| Crystal | Symmetry | Case | Theory | Remark | Result | experimental value |
|---|---|---|---|---|---|---|
| hafnium molybdenum zirconium silicide HfMoZr2Si4 | Pmmm | - | vdW-DF-cx | - | density of states within about 0.2 eV of the Fermi energy 0.552 states/eV per atom | - |
| zirconium platinum sulfide ZrPtS4 | P2/m | -0.5% uniaxial strain parallel to [001] | r²SCAN+D3(BJ) | - | harmonic average of the effective mass of holes over crystal directions 0.635 m₀; strain-induced change in total energy 0.150 meV per atom; stress along the uniaxial loading direction (positive for tension) -0.459 GPa | - |
| intermetallic MgZrIrAl | F-43m | - | mTASK | - | calculated minimum direct energy gap 2.280 eV | - |
| copper titanium fluoride Cu2TiF6 | P-31m | - | PBEsol | doubtful | effective mass of electrons 3.19 m₀ | - |
| magnesium niobium vanadium oxide MgNbVO6 | Cm | - | HSE06 | - | density 4.168 g/cm^3; average nearest-neighbor distance ⟨d_NN⟩ 1.797 Å; lattice parameter along the a axis 9.505 Å; b lattice parameter 3.613 Å; cell length c 6.699 Å; β (conventional cell) 113.8 degrees | - |
| intermetallic Y2Hg2In | P4/mbm | ε_biax = -1.5% in the (100) plane | PBEsol | - | density of states within about 0.2 eV of the Fermi energy 0.645 states/eV per atom; strain-induced change in total energy 3.661 meV per atom; average in-plane stress (tensile positive) -1.518 GPa | - |
| intermetallic Zr3Fe2Ni | I4/mmm | - | SevenNet-l3i5 (machine-learned potential) | - | Hill-averaged shear modulus G_H 27.95 GPa; Young's modulus E in the Hill approximation 78.99 GPa; C11 194.1 GPa; C12 143.6 GPa; C13 117.1 GPa; C33 220.4 GPa | - |
| ordered Cd0.5Hg0.25Zn0.25S | R3m | - | r2SCAN | - | cell volume per atom 24.1 Å3/atom | - |
| MgLi4P2 | Cmmm | - | r²SCAN+D3(BJ) | - | cell volume per atom 15.9 Å3/atom | - |
| ScAl3BN5 | R3m | - | PBEsol | - | cell volume per atom 10.3 Å3/atom | - |
| B2 CoFe | - | - | r2SCAN | - | density of states within about 0.2 eV of the Fermi energy 0.387 states/eV per atom; average Fermi velocity 5.535 10⁵ m/s; near-E_F spin polarization -28.53 %; largest local spin magnetic moment μ_spin 3.045 μ_B | ordered moment 2.9 μB (for Fe) |
| B2CSe | I-42d | lattice fixed to that of B2CS | r2SCAN | - | effective mass of electrons 0.31 m₀ | - |
| scandium tin selenide Sc4SnSe3 | Cmmm | -2.25% biaxial (010) strain at constant perpendicular cell length | HSE06 | - | calculated bandgap 0.00 eV | - |
| intermetallic MoRu2Al6 | Fmmm | ε_biax = +1% in the (001) plane | PBEsol | - | density of states within about 0.2 eV of the Fermi energy 0.709 states/eV per atom; strain-induced change in total energy 2.566 meV per atom; average in-plane stress (tensile positive) 2.679 GPa | - |
| Mg3Cd3S4Se2 | P3m1 | ε_biax = +3% in the (0001) plane | HSE06 | - | ε_⊥ (normal to the (0001) plane) -2.789 % | - |
| intermetallic Nb2ZnAl3 | R-3m | - | PBEsol | without LO-TO splitting | highest Γ-point phonon frequency 534 cm⁻¹ | - |
| SiSb4Te7 | P-3m1 | ε_biax = +1.2% in the (0001) plane | r²SCAN+rVV10 | - | ε_⊥ (normal to the (0001) plane) -1.317 % | - |
| C28H22O2S4 | P21/c | at 1.5 GPa | SCC-DFTB+LJ (tight binding) | - | calculated bandgap 1.24 eV | - |
| silicon dioxide | P-3m1 | - | mBEEF | - | median optical excitation energy 15.35 eV | - |
| Cs4TlSb3 | Pmm2 | on the lattice of Cs4TlBi3 | HSE06 | - | calculated bandgap 0.00 eV | - |
| Ag3TiF7 | Cm | - | r2SCAN | doubtful: it includes the strain energy of another functional's geometry | formation energy -2.31 eV atom⁻¹ | - |
| rubidium zinc hydride Rb2ZnH4 | I4/mmm | - | PBEsol | - | Hill-averaged shear modulus G_H 13.81 GPa; Young's modulus E in the Hill approximation 33.54 GPa; C11 43.14 GPa; C12 17.38 GPa; C13 8.84 GPa | - |
| cesium yttrium cadmium chloride CsYCdCl6 | P312 | - | r2SCAN | - | cell volume per atom 35.3 Å3/atom | - |
| zirconium molybdenum selenide ZrMo2Se8 | P-3m1 | - | rVV10 | - | cell volume per atom 29.2 Å3/atom | - |
| ordered Sn0.2Ge0.8Se0.6Te0.4 | I4mm | - | LDA | - | effective mass of electrons 0.17 m₀ | - |
| Ba2CoAgN | P4/mmm | - | PET-OMat-S (machine-learned potential) | without LO-TO splitting | highest Γ-point phonon frequency 717 cm⁻¹ | - |
| tantalum tungsten rhenium sulfide TaW2ReS8 | Cm | +1% uniaxial strain parallel to [001] | r²SCAN+D3(BJ) | - | longest S bond length in the first coordination shell 2.448 Å; ⟨ε_⊥⟩ -0.186 % | - |
| Pd6Si | P4/mmm | - | PBEsol | - | bulk modulus B_0 193 GPa | - |
| tantalum vanadium tin selenide TaVSn2Se8 | P-1 | - | optB88-vdW | - | magnetic moment per atom 0.12 μB per atom | - |
| calcium iron tin carbide Ca2Fe2Sn2C | C2/m | - | PET-OMat-S (machine-learned potential) | - | min. optical phonon freq. at Γ (imag. as negative) 90.07 cm⁻¹ | - |
| tin telluride Sn2Te3 | R-3m | ε_biax = +3.6% in the (0001) plane | rev-vdW-DF2 | doubtful | strain-induced change in total energy 6.960 meV per atom | - |
| SnGe2STe2 | P-3m1 | - | LDA | - | calculated bandgap 0.00 eV | - |